CuGe2As3 in Cc, (010) surface; r2SCAN+rVV10; workfunction 4.79 eV
orthorhombic Hf₂NZn in No. 63, (011) face; r²SCAN; workfunction 3.77 eV